First-principles data

According to rev-vdW-DF2, Ge₂SbAlSe₅ [P3m1] has an effective mass of electrons of 0.24 mₑ.
According to GGA-PBEsol, MoRe₆Co [P6̄m2] (under biaxial strain of +3% in the (112̄0) plane) has a calculated band gap of 0.00 eV.
According to AM05, BiRuTi₂O₆ [R3] has a calculated band gap of 0.00 eV.
At the HSE06@PBE level, KSrHfBiO₆ [F4̄3m] shows a calculated min. direct gap of 3.430 eV.
At the GGA-PBEsol level, SnGeSi₂O₈ [Cmmm] (under an applied pressure of 5 GPa) shows an effective mass of electrons of 0.31 mₑ.
According to GGA-PBE, a sheet of NbWMo2S5Se3 (+1% biaxial strain in its plane) has a mean nearest-neighbour distance of 2.458 Å, a vertical distance between the top and bottom atoms of 3.450 Å, a d_min(Mo–first shell) of 2.423 Å and a first-shell Mo bond distance (max.) of 2.569 Å.
According to rev-vdW-DF2, BiTaSe₄ [P6̄m2] has a density of states within about 0.2 eV of the Fermi energy of 0.754 states/eV per atom.
According to r²SCAN, LaSiGeNbO₈ [I4̄m2] (remark: doubtful) has an effective mass of electrons of 3.02 mₑ.
At the AM05 level, Ti3CoPd2Ge3 [Amm2] (-0.5% uniaxial strain along [100]) shows a density of states within about 0.2 eV of the Fermi energy of 0.746 states/eV per atom.
According to revTPSS, HfTi₃C₂N₂ [Pmm2] has a calculated band gap of 0.00 eV.
According to GGA-PBEsol, TiNbH₄ [R3̄m] has a density of states within about 0.2 eV of the Fermi energy of 0.376 states/eV per atom.
At the PET-OMAD-S (machine-learned potential) level, PdPtCo₂O₄ [C2/m] (under biaxial strain of -3% in the (100) plane) shows an average volume per atom of 9.6 Å³/atom.